First-principles data

HSEsol predicts that IrNiSrZn (11-20) [R3m] (t_film = 6.3 Å) has a density of electronic states g(E) within roughly 0.2 eV on either side of the Fermi level of 0.431 states/eV per atom. DFT-PBEsol predicts that a (001) slab of nickel monosilicide (around 8 angstroms thick, outermost nickel swapped out for platinum) has a density of electronic states g(E) within roughly 0.2 eV on either side of the Fermi level of 0.379 states/eV per atom. DFT-r2SCAN predicts that CuRu6Ta5 (001) [Immm] (t_film = 6.6 Å) has a density of electronic states g(E) within roughly 0.2 eV on either side of the Fermi level of 0.867 states/eV per atom. HISS predicts that Mo6VW5 (001) [Immm] (t_film = 19.9 Å) (remark: doubtful) has a density of electronic states g(E) within roughly 0.2 eV on either side of the Fermi level of 0.427 states/eV per atom.